Calculated properties

crystal; space group; system; theory; remark; γ_surf [J/m²]
Ag8In; I4/mmm; (100) surface, 4.3 Å film; DFT-HSE06; doubtful: it includes the strain energy of another functional's geometry; 0.90
In1 Ru3 Sc2(100); No. 65; 4.4 Å thin film; DFT-HSE06; doubtful: it includes the strain energy of another functional's geometry; 2.00
Ag1 In4(001); No. 87; 9.8 Å thin film; DFT-PBEsol; doubtful: the cells may differ in a second way, such as a distortion that only some of them made, so their differences needn't come from the stated change; 0.34
Pd2 Si2 Zr1(010); No. 36; 16.8 Å thin film; PET-OMAD-S (machine-learned potential); -; 1.93
K1 Na2 Se4 V1(100); No. 121; 11.2 Å thin film; BEEF-vdW; doubtful: it includes the strain energy of another functional's geometry; 0.25
P1 Pt1 Ru1(110); No. 216; 15.7 Å thin film; DFT-HSE06; doubtful: it includes the strain energy of another functional's geometry; 1.85
Mg1 O8 Ti4(001); No. 216; 4.2 Å thin film; DFT-PBEsol; -; 0.71
Cd1 Se2 Te2 Zn3(010); No. 8; 4.2 Å thin film; DFT-PBEsol; -; 0.26
Al1 Li2 Pt1(110); No. 216; 6.4 Å thin film; r²SCAN+SOC; -; 1.15
Br2 Cs1 I1(11-20); No. 166; 6.4 Å thin film; DFT-PBEsol; -; 0.06
Ca6 Ga1 Zn1(100); No. 139; 13.1 Å thin film; DFT-HSE06; doubtful: it includes the strain energy of another functional's geometry; 0.56
GaNbO4; Pnc2; (010) surface, 9.3 Å film; LAK; doubtful: it includes the strain energy of another functional's geometry; 1.41